[DFT-r2SCAN] SrHfO₃ (#63), (001) biaxial strain, ε = +2%: maximum first-shell Sr–neighbour separation r_max = 2.805 angstrom, lattice strain Δd/d0 of the (001) planes = -1.415 %
[BEEF-vdW] ZrTeHBr (#160) (remark: without LO-TO splitting): highest Γ-point phonon frequency = 1017 cm-1
[r2SCAN+rVV10] ZnS (#180): calculated E_gap = 2.2 eV [measured: ZnS (zinc-blende, F-43m): band gap 3.67 eV (298 K, direct, optical absorption)]
[r2SCAN+D3(BJ)] ZnGeP2 (Pna21): mean high-frequency relative permittivity = 10.19, zero-frequency electronic refractive index (directional average) = 3.192 [measured: ZnGeP2 (chalcopyrite, I-42d): electronic permittivity 10.07, refractive index 3.09]
[DFT-HSE06] Ag₃ZnIn₂ (#123): softest optical mode frequency at q = 0 (negative if unstable) = 31.55 cm-1
[DFT-HSE06] InBiS₂ (#166) (remark: doubtful: the gap is so narrow that the bands may be inverted): directionally averaged hole effective mass (harmonic mean) = 0.097 m_e
[SevenNet-0+D3(BJ) (machine-learned potential)] Ag₄Au₂TaNbS₈ (#115) (remark: without LO-TO splitting): highest Γ-point phonon frequency = 362 cm-1
[DFT-r2SCAN] MoV₄ (#87), constrained to the MoFe₄ lattice: softest optical mode frequency at q = 0 (negative if unstable) = 225.5 cm-1
[rVV10] In₃AsS₂Se₄ (#8): calculated E_gap = 0.4 eV
[DFT-HSE06] Ta₃VW₄ (#123): heat of formation = -0.1 eV per atom
[PET-OMat-S (machine-learned potential)] NbIrAgAl (F-43m) (remark: without LO-TO splitting): highest Γ-point phonon frequency = 239 cm-1
[DFT (LDA)] In4GaP4As (I-4m2): directionally averaged hole effective mass (harmonic mean) = 0.083 m_e
[DFT-r2SCAN] Zn₃Sc₂O₆ (#160): mass density = 4.750 g cm⁻³, average nearest-neighbor distance ⟨dNN⟩ = 1.980 angstrom, lattice parameter a = 3.330 angstrom, c-axis length = 41.72 angstrom, mean radius of the first coordination shell around the scandium site = 2.091 angstrom
[DFT-PBEsol] 10H-SiC (P3m1), -0.5% biaxial strain in the (10-10) plane: static εr = 11 [measured: unstrained SiC (hexagonal (α), P63mc): static permittivity 10]
[DFT-PBEsol] CdZn₃Se₃Te (#160): heat of formation = -0.6 eV per atom
[PET-OMAD-S+D3(BJ) (machine-learned potential)] KLi₂Sb (#59): heat of formation = -0.6 eV per atom
[DFT (LDA)] K₂CuCl (#63): softest optical mode frequency at q = 0 (negative if unstable) = 23.29 cm-1
[OFR2] NiTeSe (#156), constrained to the PdTeSe lattice: DOS near EF (about ±0.2 eV) = 0.502 states/eV per atom, mean Fermi velocity ⟨vF⟩ = 4.727 10⁵ m/s
[PET-MAD-S 1.6 (machine-learned potential)] LaYPdZn (#216): average volume per atom = 23 Å³ per atom
[DFT-PBEsol] SrMgSe₂ (#160) (remark: without LO-TO splitting): highest Γ-point phonon frequency = 272 cm-1
[LDA (VWN)] ZrTi₂Ga₄ (#139): DOS near EF (about ±0.2 eV) = 0.721 states/eV per atom
[BLYP] KNaZn₂Sb₂ (#164) (remark: doubtful: it includes the strain energy of another functional's geometry): heat of formation = -0.4 eV per atom
[sX-LDA] Ge₆SiO₈ (#216): calculated E_gap = 3.0 eV
[CHGNet 0.3.0 (machine-learned potential)] GeS₂ (#152), (0001) biaxial strain, ε = -1.5%: E_strain = 1.010 meV/atom, average in-plane stress (tensile positive) = -0.502 GPa